Simulation summary

hexagonal RuIr(112̄0) slab (space group P6̄m2), 6.8 Å thick film
functional: rev-vdW-DF2
electron work function: 4.9 eV

InSbO₃, Hg_In in a sheet, 1 out of 6
functional: WC
remark: doubtful: the moment doesn't fit the electron count, so bands are partly filled on this k-mesh
calculated width of the largest electronic gap close to E_F: 2.735 eV
calculated highest occupied to lowest unoccupied eigenvalue gap: 0.000 eV

Rb4NiO4 (space group C2/m)
functional: PBEsol
remark: without LO-TO splitting
ω_max(Γ): 598 cm^-1

BaLaAgS3 (space group P21/m), (010) surface, 6.4 Å film
functional: r2SCAN
ionization potential: 4.4 eV